Relaxed structures from a DFT study of CH3OH adsorbed on Mo(321) precovered with 9.0 CO per nm²

They can include metastable forms and reference structures, such as a clean host or a free molecule. Learned potentials proposed many of the starting structures, and made any amorphous part.

A slab (C11H4Mo66O11), relaxed in rev-vdW-DF2 with the first 30 atoms held:
92
Lattice="9.9571 0 0 -1.9914 11.1768 0 0 0 25" pbc="T T F"
Mo 0 0 6
Mo 7.966 1.863 6
Mo 5.974 3.726 6
Mo 3.983 5.588 6
Mo 1.991 7.451 6
Mo 0 9.314 6
Mo 2.987 0.532 6.841
Mo 0.996 2.395 6.841
Mo 8.961 4.258 6.841
Mo 6.97 6.121 6.841
Mo 4.978 7.983 6.841
Mo 2.987 9.846 6.841
Mo 5.974 1.065 7.683
Mo 3.983 2.927 7.683
Mo 1.991 4.79 7.683
Mo 0 6.653 7.683
Mo 7.966 8.516 7.683
Mo 5.974 10.379 7.683
Mo 8.961 1.597 8.525
Mo 6.97 3.46 8.525
Mo 4.978 5.322 8.525
Mo 2.987 7.185 8.525
Mo 0.996 9.048 8.525
Mo -0.996 10.911 8.525
Mo 3.983 0.266 9.366
Mo 1.991 2.129 9.366
Mo 0 3.992 9.366
Mo 7.966 5.854 9.366
Mo 5.974 7.717 9.366
Mo 3.983 9.58 9.366
Mo 6.968 0.785 10.155
Mo 4.99 2.66 10.191
Mo 2.999 4.514 10.197
Mo 0.993 6.378 10.194
Mo -0.991 8.251 10.189
Mo 6.957 10.105 10.198
Mo 0.008 1.31 11.019
Mo 7.998 3.198 11.043
Mo 4.025 6.898 11.045
Mo 0 10.645 11.025
Mo 6.022 5.045 11.072
Mo 2.038 8.774 11.08
Mo 4.983 0 11.882
Mo 2.992 1.813 11.915
Mo 1.024 3.688 11.901
Mo -0.955 5.597 11.938
Mo 6.999 7.435 11.908
Mo 5.015 9.309 11.914
Mo 8.013 0.518 12.717
Mo 6.095 2.232 12.667
Mo 4.098 4.112 12.71
Mo 2.083 6.019 12.733
Mo 0.078 7.963 12.665
Mo 8.013 9.789 12.711
Mo 2.957 8.543 13.532
Mo 9.041 2.986 13.567
Mo 0.974 1.032 13.716
Mo 6.908 4.713 13.662
Mo 4.909 6.667 13.675
Mo 0.966 10.374 13.686
Mo 1.965 3.623 14.332
Mo 3.851 10.966 14.323
C 5.455 3.32 14.381
C 3.363 5.334 14.38
C 1.406 7.27 14.376
Mo 7.942 7.357 14.383
C -0.687 9.275 14.448
C 9.157 0.021 14.459
Mo 3.831 1.804 14.469
Mo -0.114 5.695 14.521
Mo 5.812 9.398 14.5
C 6.714 5.755 15.346
C 4.665 7.679 15.337
C 9.066 3.806 15.362
C 1.815 1.377 15.455
C 1.791 10.11 15.508
O 5.081 3.027 15.614
O 2.953 4.94 15.552
O 1.045 7.016 15.593
O -1.098 8.819 15.568
O 6.851 10.751 15.637
O 6.301 0.84 16.153
H 6.005 1.801 16.152
O 7.036 6.395 16.328
O 2.57 1.631 16.39
O -0.609 4.464 16.36
O 4.84 8.329 16.352
O 2.061 9.912 16.638
C 6.566 0.385 17.509
H 4.692 10.475 17.483
H 7.493 0.858 17.859
H 5.714 0.653 18.148

A slab (C11H4Mo66O11), relaxed in rev-vdW-DF2 with the first 30 atoms held:
92
Lattice="9.9571 0 0 -1.9914 11.1768 0 0 0 25" pbc="T T F"
Mo 0 0 6
Mo 7.966 1.863 6
Mo 5.974 3.726 6
Mo 3.983 5.588 6
Mo 1.991 7.451 6
Mo 0 9.314 6
Mo 2.987 0.532 6.841
Mo 0.996 2.395 6.841
Mo 8.961 4.258 6.841
Mo 6.97 6.121 6.841
Mo 4.978 7.983 6.841
Mo 2.987 9.846 6.841
Mo 5.974 1.065 7.683
Mo 3.983 2.927 7.683
Mo 1.991 4.79 7.683
Mo 0 6.653 7.683
Mo 7.966 8.516 7.683
Mo 5.974 10.379 7.683
Mo 8.961 1.597 8.525
Mo 6.97 3.46 8.525
Mo 4.978 5.322 8.525
Mo 2.987 7.185 8.525
Mo 0.996 9.048 8.525
Mo -0.996 10.911 8.525
Mo 3.983 0.266 9.366
Mo 1.991 2.129 9.366
Mo 0 3.992 9.366
Mo 7.966 5.854 9.366
Mo 5.974 7.717 9.366
Mo 3.983 9.58 9.366
Mo 6.971 0.786 10.189
Mo 4.999 2.66 10.194
Mo 3.008 4.489 10.202
Mo 0.997 6.38 10.19
Mo -1.007 8.265 10.194
Mo 6.958 10.121 10.195
Mo 0.011 1.322 11.01
Mo 6.015 5.044 11.043
Mo 0 10.636 11.028
Mo 8.003 3.186 11.106
Mo 4.039 6.9 11.059
Mo 2.031 8.769 11.066
Mo 2.998 1.808 11.931
Mo 0.998 3.707 11.928
Mo -0.979 5.603 11.881
Mo 7.027 7.452 11.911
Mo 5.009 9.298 11.869
Mo 3.009 11.153 11.899
Mo 5.972 2.303 12.689
Mo 3.999 4.152 12.737
Mo 2.079 6.055 12.652
Mo 0.05 7.919 12.69
Mo 8.007 9.854 12.725
Mo 8.036 0.491 12.832
Mo 8.998 2.945 13.493
Mo 1.068 1.142 13.564
Mo 4.965 6.63 13.554
Mo 2.926 8.455 13.553
Mo 0.933 10.32 13.641
Mo 6.974 4.763 13.673
Mo 3.836 10.851 14.266
Mo 0.007 5.441 14.366
C 1.326 7.248 14.38
Mo 5.745 8.992 14.401
C -0.754 9.255 14.393
Mo 2.062 3.718 14.456
Mo 7.898 7.453 14.463
Mo 3.943 1.727 14.58
C 5.756 3.271 14.573
C 3.631 5.421 14.575
C 7.906 1.094 14.764
C 1.726 1.682 15.319
C 1.876 10.73 15.306
C 7.011 5.65 15.426
O 0.971 6.915 15.565
O -1.046 8.84 15.613
O 5.246 2.992 15.685
O 3.092 5.132 15.672
C 4.345 8.257 15.669
O 7.875 1.431 15.899
C -0.249 4.207 15.958
O 4.644 0.13 16.135
O 2.446 2.283 16.178
O 6.633 9.871 16.249
H 7.608 9.662 16.257
O 7.181 6.371 16.386
O 3.704 7.927 16.601
O -0.364 3.633 16.963
H 5.094 10.312 17.547
C 6.112 9.911 17.599
H 6.099 8.904 18.038
H 6.739 10.588 18.194

A slab (C11H4Mo66O11), relaxed in rev-vdW-DF2 with the first 30 atoms held:
92
Lattice="9.9571 0 0 -1.9914 11.1768 0 0 0 25" pbc="T T F"
Mo 0 0 6
Mo 7.966 1.863 6
Mo 5.974 3.726 6
Mo 3.983 5.588 6
Mo 1.991 7.451 6
Mo 0 9.314 6
Mo 2.987 0.532 6.841
Mo 0.996 2.395 6.841
Mo 8.961 4.258 6.841
Mo 6.97 6.121 6.841
Mo 4.978 7.983 6.841
Mo 2.987 9.846 6.841
Mo 5.974 1.065 7.683
Mo 3.983 2.927 7.683
Mo 1.991 4.79 7.683
Mo 0 6.653 7.683
Mo 7.966 8.516 7.683
Mo 5.974 10.379 7.683
Mo 8.961 1.597 8.525
Mo 6.97 3.46 8.525
Mo 4.978 5.322 8.525
Mo 2.987 7.185 8.525
Mo 0.996 9.048 8.525
Mo -0.996 10.911 8.525
Mo 3.983 0.266 9.366
Mo 1.991 2.129 9.366
Mo 0 3.992 9.366
Mo 7.966 5.854 9.366
Mo 5.974 7.717 9.366
Mo 3.983 9.58 9.366
Mo 6.968 0.787 10.153
Mo 4.983 2.66 10.193
Mo 2.996 4.513 10.201
Mo 1 6.369 10.203
Mo -0.988 8.246 10.191
Mo 6.961 10.103 10.201
Mo 0.009 1.316 11.027
Mo 7.992 3.205 11.021
Mo 4.019 6.894 11.044
Mo 0.006 10.645 11.018
Mo 6.014 5.047 11.071
Mo 2.043 8.775 11.075
Mo 4.995 0.004 11.879
Mo 2.994 1.816 11.927
Mo 1.032 3.669 11.913
Mo -0.967 5.593 11.943
Mo 7 7.434 11.915
Mo 5.025 9.312 11.903
Mo 8.029 0.52 12.719
Mo 6.105 2.239 12.669
Mo 4.086 4.108 12.723
Mo 2.043 5.997 12.746
Mo 0.077 7.965 12.654
Mo 8.028 9.784 12.705
Mo 9.034 3.012 13.538
Mo 2.968 8.53 13.522
Mo 0.983 1.008 13.704
Mo 6.898 4.732 13.651
Mo 4.903 6.676 13.657
Mo 0.995 10.358 13.681
Mo 3.869 10.971 14.318
C 5.434 3.333 14.369
C 3.425 5.286 14.403
C 1.465 7.328 14.415
Mo 7.977 7.341 14.392
C 7.181 11.161 14.444
Mo 3.813 1.816 14.459
Mo 1.85 3.671 14.493
Mo -0.08 5.7 14.497
C -0.649 9.291 14.461
Mo 5.824 9.382 14.483
C -0.377 3.623 15.294
C 4.691 7.662 15.34
C 1.812 1.415 15.435
C 6.822 5.704 15.38
C 1.82 10.149 15.511
O 5.079 3.03 15.606
O 3.034 4.973 15.585
O 1.049 7.055 15.596
O -1.073 8.826 15.568
O 6.869 10.725 15.627
O 6.333 0.867 16.125
H 6.016 1.825 16.118
O 0.327 4.194 16.177
O 4.864 8.323 16.347
O 2.583 1.637 16.371
O 7.109 6.36 16.361
O 2.101 9.953 16.639
C 6.615 0.427 17.481
H 4.705 10.514 17.475
H 7.565 0.874 17.802
H 5.787 0.734 18.134

A slab (C11H4Mo66O11), relaxed in rev-vdW-DF2 with the first 30 atoms held:
92
Lattice="9.9571 0 0 -1.9914 11.1768 0 0 0 25" pbc="T T F"
Mo 0 0 6
Mo 7.966 1.863 6
Mo 5.974 3.726 6
Mo 3.983 5.588 6
Mo 1.991 7.451 6
Mo 0 9.314 6
Mo 2.987 0.532 6.841
Mo 0.996 2.395 6.841
Mo 8.961 4.258 6.841
Mo 6.97 6.121 6.841
Mo 4.978 7.983 6.841
Mo 2.987 9.846 6.841
Mo 5.974 1.065 7.683
Mo 3.983 2.927 7.683
Mo 1.991 4.79 7.683
Mo 0 6.653 7.683
Mo 7.966 8.516 7.683
Mo 5.974 10.379 7.683
Mo 8.961 1.597 8.525
Mo 6.97 3.46 8.525
Mo 4.978 5.322 8.525
Mo 2.987 7.185 8.525
Mo 0.996 9.048 8.525
Mo -0.996 10.911 8.525
Mo 3.983 0.266 9.366
Mo 1.991 2.129 9.366
Mo 0 3.992 9.366
Mo 7.966 5.854 9.366
Mo 5.974 7.717 9.366
Mo 3.983 9.58 9.366
Mo 6.957 0.796 10.166
Mo 4.986 2.659 10.186
Mo 3.006 4.498 10.205
Mo 1.006 6.369 10.197
Mo -0.998 8.255 10.189
Mo 6.96 10.12 10.198
Mo 0.002 1.313 11.013
Mo 6.016 5.043 11.046
Mo 0.008 10.645 11.031
Mo 7.995 3.199 11.094
Mo 4.038 6.903 11.061
Mo 2.04 8.771 11.079
Mo 2.99 1.817 11.923
Mo 0.988 3.684 11.942
Mo -0.978 5.604 11.89
Mo 7.036 7.449 11.913
Mo 4.996 9.317 11.871
Mo 2.991 11.159 11.895
Mo 7.969 0.499 12.745
Mo 6.005 2.288 12.692
Mo 4.004 4.166 12.715
Mo 2.087 6.046 12.667
Mo 0.085 7.906 12.702
Mo 8.073 9.819 12.701
Mo 8.958 2.947 13.487
Mo 4.962 6.633 13.548
Mo 2.976 8.481 13.581
Mo 0.938 1.063 13.653
Mo 6.945 4.769 13.69
Mo 0.976 10.34 13.664
Mo 5.864 9.135 14.327
Mo 3.796 10.939 14.339
Mo 3.891 1.679 14.438
Mo -0.009 5.395 14.374
C 1.333 7.24 14.393
C -0.638 9.194 14.445
C 7.11 11.068 14.406
C 5.724 3.26 14.549
Mo 2.055 3.706 14.46
Mo 7.901 7.467 14.467
C 3.597 5.46 14.559
C 1.703 1.671 15.325
C 6.919 5.702 15.423
O 5.186 2.921 15.633
O 0.983 6.877 15.568
O -1.035 8.813 15.611
C 1.621 10.392 15.582
O 6.879 10.621 15.609
O 3.083 5.122 15.657
C 4.609 8.314 15.704
C -0.563 4.02 15.755
H 7.557 0.117 16.242
O 2.486 2.215 16.159
O 6.583 0.385 16.253
O 7.096 6.409 16.389
O 9.083 3.269 16.605
O 4.009 7.977 16.656
O 1.773 10.286 16.744
C 6.219 0.965 17.531
H 5.139 1.125 17.534
H 6.745 1.92 17.659
H 6.491 0.255 18.324

A slab (C11H4Mo66O11), relaxed in rev-vdW-DF2 with the first 30 atoms held:
92
Lattice="9.9571 0 0 -1.9914 11.1768 0 0 0 25" pbc="T T F"
Mo 0 0 6
Mo 7.966 1.863 6
Mo 5.974 3.726 6
Mo 3.983 5.588 6
Mo 1.991 7.451 6
Mo 0 9.314 6
Mo 2.987 0.532 6.841
Mo 0.996 2.395 6.841
Mo 8.961 4.258 6.841
Mo 6.97 6.121 6.841
Mo 4.978 7.983 6.841
Mo 2.987 9.846 6.841
Mo 5.974 1.065 7.683
Mo 3.983 2.927 7.683
Mo 1.991 4.79 7.683
Mo 0 6.653 7.683
Mo 7.966 8.516 7.683
Mo 5.974 10.379 7.683
Mo 8.961 1.597 8.525
Mo 6.97 3.46 8.525
Mo 4.978 5.322 8.525
Mo 2.987 7.185 8.525
Mo 0.996 9.048 8.525
Mo -0.996 10.911 8.525
Mo 3.983 0.266 9.366
Mo 1.991 2.129 9.366
Mo 0 3.992 9.366
Mo 7.966 5.854 9.366
Mo 5.974 7.717 9.366
Mo 3.983 9.58 9.366
Mo 6.987 0.772 10.202
Mo 4.979 2.651 10.194
Mo 2.971 4.534 10.205
Mo 0.989 6.392 10.206
Mo -0.993 8.24 10.187
Mo 6.989 10.114 10.187
Mo 0.043 1.319 11.043
Mo 2 8.769 11.009
Mo 8.015 3.171 11.062
Mo 6.014 5.045 11.054
Mo 4.005 6.906 11.074
Mo 0.039 10.639 11.103
Mo -0.97 5.579 11.832
Mo 3.007 1.878 11.895
Mo 1.048 3.719 11.93
Mo 6.99 7.433 11.907
Mo 4.982 9.284 11.908
Mo 2.988 11.156 11.92
Mo 7.967 0.445 12.725
Mo 6.032 2.339 12.666
Mo 4.026 4.191 12.693
Mo 2.013 6.126 12.743
Mo 7.964 9.768 12.665
Mo 0.041 7.938 12.842
Mo 6.888 4.774 13.533
Mo 4.896 6.602 13.544
Mo 1.048 10.408 13.495
Mo 8.912 2.847 13.556
Mo 3.032 8.581 13.551
Mo 1.021 1.057 13.692
Mo 7.758 7.128 14.286
Mo 4.056 1.705 14.384
Mo -0.219 5.23 14.369
C 3.254 5.515 14.398
C 5.357 3.61 14.455
Mo 5.97 9.097 14.476
Mo 4.053 11.103 14.456
C 7.645 1.651 14.638
Mo 1.902 3.788 14.55
C 7.831 10.693 14.563
C 0.008 8.592 14.747
C 3.812 8.979 15.3
C 1.146 1.901 15.465
O 4.968 3.202 15.599
O 3.027 5.135 15.622
O 7.299 10.321 15.641
O 7.097 1.317 15.71
C 8.342 4.596 15.686
O -0.001 8.987 15.866
C 3.89 0.461 15.981
C 0.452 6.036 16.117
O 4.546 9.625 16.127
O 6.71 7.521 16.274
O 1.318 2.591 16.446
H 6.087 6.775 16.412
O 7.718 4.328 16.654
O 1.824 11.064 16.992
O 0.733 6.431 17.166
H 8.047 8.681 17.346
C 7.32 7.897 17.567
H 7.806 7.011 17.991
H 6.523 8.277 18.218

A slab (C10Mo66O10), relaxed in rev-vdW-DF2 with the first 30 atoms held:
86
Lattice="9.9571 0 0 -1.9914 11.1768 0 0 0 25" pbc="T T F"
Mo 0 0 6
Mo 7.966 1.863 6
Mo 5.974 3.726 6
Mo 3.983 5.588 6
Mo 1.991 7.451 6
Mo 0 9.314 6
Mo 2.987 0.532 6.841
Mo 0.996 2.395 6.841
Mo 8.961 4.258 6.841
Mo 6.97 6.121 6.841
Mo 4.978 7.983 6.841
Mo 2.987 9.846 6.841
Mo 5.974 1.065 7.683
Mo 3.983 2.927 7.683
Mo 1.991 4.79 7.683
Mo 0 6.653 7.683
Mo 7.966 8.516 7.683
Mo 5.974 10.379 7.683
Mo 8.961 1.597 8.525
Mo 6.97 3.46 8.525
Mo 4.978 5.322 8.525
Mo 2.987 7.185 8.525
Mo 0.996 9.048 8.525
Mo -0.996 10.911 8.525
Mo 3.983 0.266 9.366
Mo 1.991 2.129 9.366
Mo 0 3.992 9.366
Mo 7.966 5.854 9.366
Mo 5.974 7.717 9.366
Mo 3.983 9.58 9.366
Mo 6.959 0.796 10.166
Mo 4.985 2.656 10.204
Mo 3.01 4.492 10.213
Mo 1.004 6.372 10.192
Mo -0.999 8.26 10.183
Mo 6.963 10.12 10.184
Mo 0.014 1.321 11.015
Mo 6.016 5.032 11.05
Mo 0.009 10.65 11.034
Mo 7.994 3.197 11.1
Mo 4.041 6.897 11.06
Mo 2.043 8.767 11.073
Mo 0.992 3.687 11.944
Mo -0.981 5.605 11.884
Mo 7.034 7.451 11.907
Mo 5.011 9.314 11.86
Mo 3.005 11.152 11.896
Mo 2.999 1.809 11.96
Mo 8.004 0.514 12.725
Mo 6.009 2.27 12.736
Mo 4.005 4.15 12.748
Mo 2.081 6.047 12.658
Mo 0.072 7.92 12.687
Mo 8.04 9.829 12.683
Mo 8.973 2.965 13.495
Mo 4.964 6.64 13.541
Mo 2.973 8.456 13.569
Mo 0.959 10.347 13.646
Mo 0.965 1.07 13.676
Mo 6.944 4.769 13.677
Mo 3.812 10.879 14.282
Mo -0.047 5.445 14.36
C 1.307 7.251 14.365
C -0.69 9.224 14.408
Mo 5.819 9.171 14.36
C 7.059 11.142 14.447
Mo 2.063 3.735 14.457
Mo 7.889 7.476 14.452
Mo 3.882 1.77 14.61
C 5.729 3.256 14.586
C 3.582 5.492 14.558
C 1.845 10.778 15.327
C 1.668 1.736 15.36
C 6.878 5.724 15.4
O 0.967 6.899 15.549
O -1.058 8.847 15.586
O 6.822 10.676 15.605
O 5.21 3.011 15.706
O 3.056 5.174 15.656
C -0.535 4.078 15.781
C 4.548 8.416 15.762
O 4.647 0.131 16.146
O 2.367 2.342 16.225
O 7.056 6.431 16.365
O 9.147 3.357 16.661
O 3.894 8.074 16.671
